According to rigid-ion Morse (force field), rhombohedral ordered Mg0.5Zn0.5O (space group R-3m) (+2% biaxial strain in the (0001) plane) has an energy difference ΔE with respect to the unstrained lattice of 8.127 meV/atom and an average in-plane normal stress (+ tensile, − compressive) of 6.779 GPa.
According to PBE, orthorhombic AsIn3P2 (space group C222) (+1.5% uniaxial strain along [010]) has an energy difference ΔE with respect to the unstrained lattice of 1.023 meV/atom and a uniaxial tensile stress (negative in compression) of 0.792 GPa.
At the r²SCAN level, monoclinic KLaS4Si (space group P2_1/m) (-1.5% uniaxial strain along [100]) shows an energy difference ΔE with respect to the unstrained lattice of 0.849 meV/atom and a uniaxial tensile stress (negative in compression) of -0.644 GPa.
At the MACE-MPA-0+D3(BJ) (machine-learned potential) level, tetragonal O2SbTl (space group P4mm) (-2.25% biaxial strain in the (001) plane, other dimensions held) shows an energy difference ΔE with respect to the unstrained lattice of 7.999 meV/atom and an average in-plane normal stress (+ tensile, − compressive) of -3.014 GPa.
At the PBE level, Pb2HfZrO6 (space group R3m) (+2.4% biaxial strain in the (11-20) plane, other dimensions held) shows an energy difference ΔE with respect to the unstrained lattice of 12.73 meV/atom and an average in-plane normal stress (+ tensile, − compressive) of 5.672 GPa.
According to PET-OMAD-S (machine-learned potential), hexagonal N3NbTa2 (space group P-6) (-0.5% biaxial strain in the (10-10) plane) has an energy difference ΔE with respect to the unstrained lattice of 1.008 meV/atom and an average in-plane normal stress (+ tensile, − compressive) of -2.849 GPa.
According to PET-OMAD-S (machine-learned potential), trigonal CSi3 (space group P3m1) (+3.6% shear strain between [0001] and [1-100]) has an energy difference ΔE with respect to the unstrained lattice of 4.163 meV/atom and a tangential stress of 2.498 GPa.
According to EAM (force field), orthorhombic CoNiPt2 (space group Pmmm) (-4.5% biaxial strain in the (001) plane) has an energy difference ΔE with respect to the unstrained lattice of 44.05 meV/atom and an average in-plane normal stress (+ tensile, − compressive) of -11.94 GPa.
According to PBEsol, tetragonal BaO4RhSr (space group I4mm) (+1.2% biaxial strain in the (001) plane) has an energy difference ΔE with respect to the unstrained lattice of 3.563 meV/atom and an average in-plane normal stress (+ tensile, − compressive) of 3.252 GPa.
According to SevenNet-0 (machine-learned potential), W3Mo2C5 (space group Cm) (+1.5% biaxial strain in the (100) plane, other dimensions held) has an energy difference ΔE with respect to the unstrained lattice of 12.18 meV/atom and an average in-plane normal stress (+ tensile, − compressive) of 11.90 GPa.
According to PBE+D3(BJ), hexagonal silicon dioxide (space group P6_222) (+0.75% biaxial strain in the (10-10) plane) has an energy difference ΔE with respect to the unstrained lattice of 0.909 meV/atom and an average in-plane normal stress (+ tensile, − compressive) of 1.545 GPa.
According to r²SCAN, monoclinic ordered PbSe0.5Te0.5 (space group Pm) (+3% biaxial strain in the (010) plane, other dimensions held) (remark: doubtful) has an energy difference ΔE with respect to the unstrained lattice of 12.64 meV/atom.
At the LDA level, orthorhombic ordered Si0.5Sn0.5 (space group Imm2) (+2.4% biaxial strain in the (001) plane, other dimensions held) shows an energy difference ΔE with respect to the unstrained lattice of 13.28 meV/atom and an average in-plane normal stress (+ tensile, − compressive) of 3.258 GPa.
According to PBEsol, trigonal germanium(IV) nitride (space group P31c) (+2% biaxial strain in the (10-10) plane, other dimensions held) has an energy difference ΔE with respect to the unstrained lattice of 12.46 meV/atom and an average in-plane normal stress (+ tensile, − compressive) of 7.723 GPa.
At the PET-MAD-S 1.6 (machine-learned potential) level, Sc2Zn2CP2 (space group P-6m2) (-3.6% biaxial strain in the (0001) plane, other dimensions held) shows an energy difference ΔE with respect to the unstrained lattice of 35.16 meV/atom and an average in-plane normal stress (+ tensile, − compressive) of -10.06 GPa.
According to LDA, MgZn5Se6 (space group P3m1) (+0.8% biaxial strain in the (10-10) plane) has an energy difference ΔE with respect to the unstrained lattice of 0.911 meV/atom and an average in-plane normal stress (+ tensile, − compressive) of 0.912 GPa.
At the PET-OMat-S (machine-learned potential) level, trigonal Al2CHf4N (space group P-3m1) (-2.4% biaxial strain in the (0001) plane, other dimensions held) shows an energy difference ΔE with respect to the unstrained lattice of 20.65 meV/atom and an average in-plane normal stress (+ tensile, − compressive) of -8.951 GPa.
At the CHGNet 0.3.0 (machine-learned potential) level, β-Cu2P2O7 (space group C2/m) (+1% biaxial strain in the (100) plane) (remark: not the ground state) shows an energy difference ΔE with respect to the unstrained lattice of 0.297 meV/atom and an average in-plane normal stress (+ tensile, − compressive) of 0.660 GPa.
According to PBEsol, orthorhombic Ca2Si (space group Pnma) (+1.8% shear strain between [100] and [010]) has an energy difference ΔE with respect to the unstrained lattice of 0.969 meV/atom and a tangential stress of 0.649 GPa.
According to PET-OMAD-S (machine-learned potential), orthorhombic AsAu2Na4Sb (space group Amm2) (+1.5% biaxial strain in the (100) plane) has an energy difference ΔE with respect to the unstrained lattice of 1.632 meV/atom and an average in-plane normal stress (+ tensile, − compressive) of 0.740 GPa.
At the r²SCAN level, GaBP2 (space group R3m) (-1.5% biaxial strain in the (0001) plane) shows an energy difference ΔE with respect to the unstrained lattice of 5.908 meV/atom and an average in-plane normal stress (+ tensile, − compressive) of -4.075 GPa.
At the PBE level, orthorhombic PbSSeSn (space group Pmm2) (+1.2% shear strain between [100] and [010]) shows an energy difference ΔE with respect to the unstrained lattice of 0.213 meV/atom and a tangential stress of 0.201 GPa.
According to PET-OMAD-S (machine-learned potential), tetragonal GeMoSi (space group I4mm) (+3% uniaxial strain along [110]) has an energy difference ΔE with respect to the unstrained lattice of 13.30 meV/atom and a uniaxial tensile stress (negative in compression) of 9.871 GPa.
According to non-SCC DFTB (tight binding), 21R-carborundum (+4.5% uniaxial strain along [0001], other dimensions held) has an energy difference ΔE with respect to the unstrained lattice of 14.19 meV/atom and a uniaxial tensile stress (negative in compression) of 5.357 GPa.
At the MACE-MPA-0 (machine-learned potential) level, tetragonal GaMnNi2 (space group I4/mmm) (+1.5% uniaxial strain along [100]) shows an energy difference ΔE with respect to the unstrained lattice of 0.774 meV/atom and a uniaxial tensile stress (negative in compression) of 1.317 GPa.
At the CHGNet 0.3.0+D3(BJ) (machine-learned potential) level, orthorhombic AuHO (space group Aem2) (-2.4% biaxial strain in the (100) plane) shows an energy difference ΔE with respect to the unstrained lattice of 4.036 meV/atom and an average in-plane normal stress (+ tensile, − compressive) of -2.334 GPa.
According to MACE-MPA-0+D3(BJ) (machine-learned potential), rhombohedral BiSb3Se3Te3 (space group R3m) (+1.6% biaxial strain in the (001) plane) has an energy difference ΔE with respect to the unstrained lattice of 2.802 meV/atom and an average in-plane normal stress (+ tensile, − compressive) of 0.935 GPa.
At the PET-OMAD-S (machine-learned potential) level, MgCo6Ge6 (space group P6/mmm) (+2.4% uniaxial strain along [11-20]) shows an energy difference ΔE with respect to the unstrained lattice of 4.999 meV/atom and a uniaxial tensile stress (negative in compression) of 5.199 GPa.
According to SevenNet-0+D3(BJ) (machine-learned potential), monoclinic GeN4Si2 (space group Pm) (-2% uniaxial strain along [001]) has an energy difference ΔE with respect to the unstrained lattice of 3.461 meV/atom and a uniaxial tensile stress (negative in compression) of -4.970 GPa.
At the MACE-MPA-0 (machine-learned potential) level, tetragonal HfNbO8Zr2 (space group P-4m2) (-3% biaxial strain in the (110) plane) shows an energy difference ΔE with respect to the unstrained lattice of 28.96 meV/atom and an average in-plane normal stress (+ tensile, − compressive) of -14.22 GPa.
At the MACE-MPA-0 (machine-learned potential) level, tetragonal La3N3O4Ti2 (space group I-4m2) (+2% uniaxial strain along [110]) shows an energy difference ΔE with respect to the unstrained lattice of 3.820 meV/atom and a uniaxial tensile stress (negative in compression) of 4.528 GPa.
At the Stillinger-Weber (force field) level, 8H-zinc(II) sulfide (space group P6_3mc) (-4.5% biaxial strain in the (0001) plane) shows an energy difference ΔE with respect to the unstrained lattice of 49.84 meV/atom and an average in-plane normal stress (+ tensile, − compressive) of -11.86 GPa.